cubic PbZrO3 (Pm-3m): theory against experiment

C11. In the lab it is 180 GPa (cubic perovskite, single crystal, paraelectric phase, just above Tc, slightly clamped, Brillouin light scattering). Calculations give 296.3 GPa with MACE-MPA-0 (machine-learned potential), 300 GPa with rVV10, 322 GPa with TPSS, 324 GPa with r2SCAN meta-GGA, 275 GPa with vdW-DF, 292.3 GPa with PBE+U, 326.6 GPa with GGA-PBEsol, 327.1 GPa with revTPSS, 292.9 GPa with PET-OMat-S (machine-learned potential), 267.6 GPa with CHGNet 0.3.0 (machine-learned potential), 301.7 GPa with optB88-vdW, 294.1 GPa with GGA-PBE, 307.2 GPa with LAK and 352.4 GPa with DFT-LDA.

C44. In the lab it is 62.6 GPa (cubic perovskite, single crystal, paraelectric phase, close to the antiferroelectric transition temperature, Brillouin light scattering) and 71.3 GPa (cubic perovskite, single crystal, paraelectric phase, about 151 K above the antiferroelectric transition, Brillouin light scattering). Calculations give 65.56 GPa with optB88-vdW, 64.41 GPa with rVV10, 64.72 GPa with GGA-PBEsol, 67.07 GPa with PET-MAD-S 1.6 (machine-learned potential), 64.39 GPa with TPSS, 70.96 GPa with LAK, 64.33 GPa with PBE+U, 57.27 GPa with PET-OMAD-S (machine-learned potential), 64.87 GPa with vdW-DF, 64.56 GPa with DFT-LDA, 28.46 GPa with CHGNet 0.3.0 (machine-learned potential), 59.73 GPa with MACE-MPA-0+D3(BJ) (machine-learned potential), 69.59 GPa with r2SCAN meta-GGA and 65.41 GPa with GGA-PBE.

Density. Measurements give 7.9826 g/cm³ (cubic perovskite, 520 K, X-ray density from lattice constant). Calculations give 8.101 g/cm³ with GGA-PBEsol, 7.84 g/cm³ with B3LYP, 8.06 g/cm³ with HSE06 hybrid DFT, 8.05 g/cm³ with r2SCANh, 7.99 g/cm³ with r2SCAN meta-GGA, 8.06 g/cm³ with PBE0, 7.84 g/cm³ with GGA-PBE and 8.06 g/cm³ with r2SCAN+rVV10.

Lattice constant a. Measurements give 4.16 Å (cubic perovskite, paraelectric, 523 K), 4.15 Å (cubic, 573 K) and 4.161 Å (cubic perovskite, 520 K). Calculations give 4.186 Å with GGA-PBE, 4.161 Å with r2SCAN meta-GGA, 4.141 Å with GGA-PBEsol and 4.151 Å with HSE06 hybrid DFT.